Relaxed structures from a DFT study of B on Be's site next to F on O's site in BeO (P63mc)

They can include metastable forms, forms that only their symmetry keeps from distorting, and reference structures, such as a clean host or a free molecule. Many lattices were held, and may come from another functional. Learned potentials proposed many of the starting structures, and made any amorphous part.

A supercell with the defect (1 B, 51 Be, 1 F and 51 O atoms, charge +1, net moment 1 μB), relaxed in r2SCAN:
104
Lattice="2.6907 -9.321 0 -9.4176 2.3303 0 0 -4.6605 -8.7411" pbc="T T T"
Be -2.699 -12.419 -8.733
Be -4.043 -10.094 -8.734
Be -1.354 -10.087 -8.73
Be -2.692 -7.762 -8.735
Be -8.077 -3.109 -8.739
O 0.004 -12.43 -7.095
O -6.723 -10.117 -7.101
O -4.038 -10.104 -7.082
O -1.337 -10.081 -7.068
O 1.359 -10.127 -7.127
O -5.373 -7.773 -7.09
O -2.674 -7.767 -7.074
O 0.034 -7.786 -7.074
O -6.696 -5.435 -7.123
O -4.022 -5.435 -7.097
O -1.333 -5.448 -7.086
O -8.079 -3.127 -7.074
O -5.379 -3.101 -7.084
Be 1.402 -8.578 -6.719
Be -2.688 -10.869 -6.551
Be 0.007 -10.877 -6.572
Be -6.706 -8.575 -6.571
Be -4.029 -8.551 -6.556
Be -1.325 -8.529 -6.562
Be -5.351 -6.219 -6.567
Be -2.687 -6.21 -6.554
Be 0 -6.238 -6.567
Be -6.72 -3.888 -6.57
Be -4.032 -3.881 -6.56
Be -1.341 -3.89 -6.56
Be -8.071 -1.57 -6.555
F 1.738 -8.776 -5.1
O 0.021 -10.85 -4.913
O -6.69 -8.613 -4.907
O -4.026 -8.555 -4.902
O -5.317 -6.215 -4.905
O -2.698 -6.199 -4.895
O -6.729 -3.91 -4.91
O -4.032 -3.87 -4.905
O -1.347 -3.888 -4.903
O -8.068 -1.602 -4.898
O -5.361 -1.533 -4.898
O -1.325 -8.449 -4.836
O -0.067 -6.279 -4.836
Be 1.391 -10.226 -4.362
Be -5.364 -7.785 -4.373
Be -6.598 -5.413 -4.362
Be -4.018 -5.421 -4.362
Be -5.369 -3.092 -4.372
Be -2.693 -3.104 -4.371
Be 0.019 -3.148 -4.363
Be -6.724 -0.787 -4.365
Be -1.323 -10.088 -4.347
Be -2.745 -7.731 -4.342
B -0.17 -7.669 -4.263
Be -1.4 -5.406 -4.341
Be -8.061 -3.138 -4.345
O 1.341 -10.084 -2.752
O -0.097 -7.712 -2.764
O -6.744 -5.443 -2.753
O -5.392 -7.767 -2.724
O -2.725 -7.753 -2.706
O -4.047 -5.425 -2.711
O -1.373 -5.411 -2.704
O -8.085 -3.114 -2.712
O -5.389 -3.106 -2.727
O -2.698 -3.089 -2.722
O -0.004 -3.109 -2.712
O -6.733 -0.777 -2.717
O -4.041 -0.762 -2.716
Be -4.057 -8.543 -2.179
Be -1.414 -8.546 -2.16
Be 1.335 -8.54 -2.223
Be -5.383 -6.22 -2.181
Be -2.713 -6.198 -2.16
Be -0.034 -6.157 -2.162
Be -6.73 -3.883 -2.188
Be -4.042 -3.875 -2.178
Be -1.359 -3.863 -2.173
Be -8.074 -1.55 -2.183
Be -5.389 -1.557 -2.187
Be 0.003 -1.554 -2.184
Be -2.7 -1.545 -2.181
O 1.327 -8.538 -0.572
O -1.356 -8.539 -0.536
O -5.388 -6.218 -0.537
O -2.696 -6.206 -0.519
O -0.013 -6.211 -0.538
O -6.723 -3.893 -0.549
O -4.034 -3.88 -0.529
O -1.346 -3.875 -0.523
O -8.07 -1.556 -0.532
O -5.375 -1.556 -0.544
O -0.005 -1.552 -0.536
O -2.689 -1.548 -0.538
O -6.733 0.783 -0.534
Be -0.008 -7.767 -0.003
Be 1.35 -5.456 -0.028
Be -6.731 -5.444 -0.012
Be -5.378 -3.109 -0.004
Be 0.001 -3.106 -0.015
Be -6.708 -0.77 -0.026
Be -4.034 -0.776 -0.003
Be -1.349 -0.773 -0.007

A supercell with the defect (1 B, 51 Be, 1 F and 51 O atoms, charge +1, net moment 1 μB), relaxed in HSE06:
104
Lattice="2.6907 -9.321 0 -9.4176 2.3303 0 0 -4.6605 -8.7411" pbc="T T T"
Be -2.699 -12.419 -8.733
Be -4.043 -10.094 -8.734
Be -1.354 -10.087 -8.73
Be -2.691 -7.762 -8.735
Be -8.077 -3.109 -8.739
O 0.005 -12.43 -7.095
O -6.723 -10.117 -7.102
O -4.038 -10.104 -7.082
O -1.337 -10.081 -7.068
O 1.359 -10.128 -7.127
O -5.373 -7.773 -7.09
O -2.674 -7.767 -7.074
O 0.034 -7.786 -7.075
O -6.695 -5.434 -7.124
O -4.022 -5.434 -7.097
O -1.333 -5.448 -7.085
O -8.079 -3.127 -7.074
O -5.379 -3.101 -7.084
Be 1.402 -8.578 -6.718
Be -2.688 -10.869 -6.551
Be 0.007 -10.878 -6.572
Be -6.706 -8.575 -6.571
Be -4.029 -8.551 -6.556
Be -1.325 -8.528 -6.562
Be -5.351 -6.219 -6.568
Be -2.688 -6.209 -6.554
Be -0.001 -6.238 -6.566
Be -6.719 -3.887 -6.57
Be -4.032 -3.882 -6.56
Be -1.341 -3.89 -6.56
Be -8.071 -1.57 -6.555
F 1.737 -8.775 -5.101
O 0.02 -10.851 -4.913
O -6.69 -8.613 -4.908
O -4.026 -8.556 -4.902
O -5.317 -6.216 -4.905
O -2.698 -6.199 -4.895
O -6.728 -3.909 -4.911
O -4.032 -3.87 -4.906
O -1.347 -3.889 -4.904
O -8.069 -1.603 -4.899
O -5.36 -1.533 -4.898
O -1.323 -8.446 -4.834
O -0.069 -6.282 -4.834
Be 1.392 -10.225 -4.363
Be -5.364 -7.785 -4.373
Be -6.599 -5.414 -4.363
Be -4.018 -5.42 -4.361
Be -5.369 -3.093 -4.373
Be -2.693 -3.104 -4.371
Be 0.018 -3.148 -4.363
Be -6.724 -0.788 -4.365
Be -1.323 -10.087 -4.347
Be -2.744 -7.731 -4.342
B -0.176 -7.666 -4.26
Be -1.4 -5.407 -4.34
Be -8.062 -3.139 -4.345
O 1.341 -10.084 -2.751
O -0.098 -7.711 -2.768
O -6.743 -5.443 -2.752
O -5.392 -7.766 -2.724
O -2.726 -7.752 -2.706
O -4.047 -5.425 -2.711
O -1.373 -5.41 -2.703
O -8.085 -3.113 -2.712
O -5.389 -3.105 -2.727
O -2.697 -3.089 -2.722
O -0.004 -3.109 -2.712
O -6.733 -0.777 -2.717
O -4.041 -0.762 -2.716
Be -4.058 -8.543 -2.178
Be -1.414 -8.545 -2.161
Be 1.334 -8.54 -2.224
Be -5.383 -6.219 -2.181
Be -2.713 -6.198 -2.16
Be -0.034 -6.157 -2.162
Be -6.729 -3.883 -2.188
Be -4.042 -3.875 -2.178
Be -1.359 -3.863 -2.173
Be -8.074 -1.55 -2.183
Be -5.388 -1.556 -2.187
Be 0.002 -1.554 -2.184
Be -2.7 -1.546 -2.181
O 1.327 -8.538 -0.572
O -1.355 -8.539 -0.536
O -5.388 -6.218 -0.536
O -2.696 -6.206 -0.518
O -0.013 -6.212 -0.539
O -6.723 -3.893 -0.549
O -4.034 -3.88 -0.529
O -1.346 -3.876 -0.523
O -8.07 -1.557 -0.532
O -5.375 -1.556 -0.544
O -0.005 -1.552 -0.536
O -2.689 -1.549 -0.538
O -6.733 0.782 -0.534
Be -0.008 -7.767 -0.003
Be 1.351 -5.456 -0.028
Be -6.731 -5.445 -0.013
Be -5.378 -3.109 -0.004
Be 0.001 -3.106 -0.014
Be -6.709 -0.771 -0.027
Be -4.034 -0.776 -0.003
Be -1.349 -0.773 -0.007

A supercell with the defect (1 B, 51 Be, 1 F and 51 O atoms, charge +1, net moment 1 μB), relaxed in PBEsol:
104
Lattice="2.6907 -9.321 0 -9.4176 2.3303 0 0 -4.6605 -8.7411" pbc="T T T"
Be -2.698 -12.419 -8.733
Be -4.044 -10.094 -8.734
Be -1.354 -10.088 -8.729
Be -2.692 -7.762 -8.734
Be -8.078 -3.108 -8.738
O 0.005 -12.431 -7.095
O -6.723 -10.117 -7.102
O -4.038 -10.104 -7.082
O -1.337 -10.081 -7.068
O 1.359 -10.129 -7.127
O -5.374 -7.773 -7.09
O -2.674 -7.768 -7.074
O 0.032 -7.785 -7.077
O -6.694 -5.433 -7.124
O -4.022 -5.435 -7.097
O -1.333 -5.448 -7.085
O -8.079 -3.126 -7.074
O -5.378 -3.101 -7.084
Be 1.4 -8.576 -6.72
Be -2.688 -10.869 -6.551
Be 0.007 -10.879 -6.572
Be -6.707 -8.574 -6.57
Be -4.029 -8.551 -6.556
Be -1.325 -8.529 -6.56
Be -5.352 -6.219 -6.566
Be -2.687 -6.21 -6.554
Be 0 -6.237 -6.564
Be -6.718 -3.886 -6.57
Be -4.032 -3.882 -6.56
Be -1.341 -3.89 -6.559
Be -8.071 -1.569 -6.555
F 1.729 -8.77 -5.102
O 0.018 -10.853 -4.915
O -6.691 -8.611 -4.908
O -4.026 -8.556 -4.903
O -5.318 -6.216 -4.906
O -2.696 -6.201 -4.897
O -6.727 -3.906 -4.912
O -4.032 -3.871 -4.906
O -1.346 -3.888 -4.905
O -8.069 -1.603 -4.899
O -5.36 -1.531 -4.899
O -1.317 -8.449 -4.837
O -0.063 -6.286 -4.838
Be 1.388 -10.222 -4.361
Be -5.365 -7.784 -4.373
Be -6.604 -5.411 -4.361
Be -4.018 -5.42 -4.36
Be -5.37 -3.092 -4.373
Be -2.693 -3.104 -4.371
Be 0.018 -3.148 -4.362
Be -6.725 -0.788 -4.366
Be -1.322 -10.087 -4.348
Be -2.744 -7.732 -4.343
B -0.17 -7.67 -4.261
Be -1.398 -5.408 -4.341
Be -8.062 -3.14 -4.346
O -0.095 -7.713 -2.767
O 1.34 -10.085 -2.749
O -5.393 -7.766 -2.725
O -2.724 -7.753 -2.707
O -6.743 -5.442 -2.75
O -4.047 -5.426 -2.711
O -1.372 -5.412 -2.705
O -8.084 -3.113 -2.711
O -5.389 -3.105 -2.728
O -2.697 -3.09 -2.722
O -0.004 -3.109 -2.712
O -6.733 -0.777 -2.718
O -4.041 -0.762 -2.716
Be -4.058 -8.543 -2.179
Be -1.413 -8.547 -2.159
Be 1.33 -8.538 -2.225
Be -5.384 -6.219 -2.181
Be -2.712 -6.199 -2.16
Be -0.033 -6.157 -2.161
Be -6.729 -3.883 -2.188
Be -4.041 -3.875 -2.178
Be -1.359 -3.863 -2.172
Be -8.074 -1.55 -2.182
Be -5.388 -1.556 -2.187
Be 0.001 -1.553 -2.183
Be -2.7 -1.546 -2.18
O 1.327 -8.538 -0.573
O -1.355 -8.54 -0.535
O -5.388 -6.218 -0.536
O -2.695 -6.206 -0.519
O -0.013 -6.213 -0.538
O -6.722 -3.893 -0.549
O -4.034 -3.88 -0.529
O -1.347 -3.876 -0.523
O -8.069 -1.557 -0.531
O -5.375 -1.556 -0.545
O -0.005 -1.552 -0.536
O -2.688 -1.549 -0.537
O -6.733 0.783 -0.535
Be -0.008 -7.767 -0.001
Be 1.351 -5.456 -0.028
Be -6.732 -5.444 -0.012
Be -5.379 -3.109 -0.003
Be 0.001 -3.105 -0.013
Be -6.708 -0.77 -0.027
Be -4.034 -0.777 -0.002
Be -1.349 -0.772 -0.006

A supercell with the defect (1 B, 51 Be, 1 F and 51 O atoms, charge +1, net moment 1 μB), relaxed in RPBE:
104
Lattice="2.6907 -9.321 0 -9.4176 2.3303 0 0 -4.6605 -8.7411" pbc="T T T"
Be -2.699 -12.419 -8.733
Be -4.044 -10.094 -8.734
Be -1.354 -10.088 -8.729
Be -2.692 -7.762 -8.734
Be -8.078 -3.108 -8.738
O 0.005 -12.431 -7.095
O -6.723 -10.118 -7.102
O -4.038 -10.104 -7.082
O -1.337 -10.081 -7.068
O 1.359 -10.129 -7.127
O -5.374 -7.773 -7.09
O -2.674 -7.768 -7.074
O 0.033 -7.785 -7.075
O -6.694 -5.432 -7.124
O -4.021 -5.435 -7.097
O -1.332 -5.448 -7.085
O -8.079 -3.126 -7.074
O -5.378 -3.101 -7.084
Be 1.4 -8.576 -6.723
Be -2.688 -10.869 -6.552
Be 0.007 -10.879 -6.572
Be -6.707 -8.574 -6.57
Be -4.029 -8.551 -6.557
Be -1.325 -8.529 -6.56
Be -5.351 -6.219 -6.567
Be -2.687 -6.21 -6.554
Be 0.001 -6.237 -6.564
Be -6.718 -3.886 -6.571
Be -4.032 -3.882 -6.56
Be -1.341 -3.89 -6.56
Be -8.071 -1.569 -6.555
F 1.723 -8.767 -5.098
O 0.018 -10.852 -4.914
O -6.69 -8.612 -4.909
O -4.025 -8.557 -4.903
O -5.318 -6.216 -4.906
O -2.696 -6.201 -4.897
O -6.728 -3.907 -4.912
O -4.032 -3.871 -4.906
O -1.346 -3.888 -4.905
O -8.068 -1.603 -4.899
O -5.36 -1.532 -4.899
O -1.319 -8.453 -4.839
O -0.061 -6.282 -4.839
Be 1.388 -10.224 -4.361
Be -5.365 -7.784 -4.373
Be -6.602 -5.411 -4.361
Be -4.018 -5.42 -4.361
Be -5.37 -3.092 -4.374
Be -2.693 -3.104 -4.371
Be 0.018 -3.148 -4.362
Be -6.725 -0.788 -4.366
Be -1.323 -10.087 -4.349
Be -2.743 -7.733 -4.343
B -0.165 -7.672 -4.261
Be -1.397 -5.408 -4.341
Be -8.061 -3.14 -4.346
O -0.093 -7.715 -2.762
O -6.744 -5.442 -2.751
O 1.34 -10.084 -2.749
O -5.393 -7.766 -2.725
O -2.724 -7.753 -2.707
O -4.047 -5.425 -2.711
O -1.372 -5.411 -2.704
O -8.085 -3.113 -2.711
O -5.389 -3.106 -2.728
O -2.697 -3.09 -2.722
O -0.005 -3.108 -2.712
O -6.733 -0.777 -2.718
O -4.041 -0.762 -2.716
Be -4.058 -8.543 -2.179
Be -1.413 -8.547 -2.159
Be 1.33 -8.538 -2.224
Be -5.384 -6.218 -2.181
Be -2.713 -6.199 -2.16
Be -0.033 -6.157 -2.161
Be -6.729 -3.883 -2.188
Be -4.041 -3.875 -2.178
Be -1.359 -3.863 -2.172
Be -8.074 -1.55 -2.182
Be -5.388 -1.556 -2.188
Be 0.001 -1.552 -2.184
Be -2.7 -1.545 -2.18
O 1.327 -8.538 -0.572
O -1.355 -8.54 -0.535
O -5.388 -6.218 -0.537
O -2.695 -6.206 -0.519
O -0.013 -6.213 -0.537
O -6.722 -3.893 -0.549
O -4.034 -3.88 -0.529
O -1.347 -3.876 -0.523
O -8.07 -1.556 -0.531
O -5.375 -1.556 -0.545
O -0.005 -1.551 -0.536
O -2.688 -1.549 -0.537
O -6.733 0.783 -0.535
Be -0.008 -7.768 -0.001
Be 1.351 -5.456 -0.028
Be -6.732 -5.445 -0.012
Be -5.379 -3.109 -0.004
Be 0 -3.105 -0.013
Be -6.708 -0.77 -0.027
Be -4.034 -0.777 -0.002
Be -1.349 -0.772 -0.006
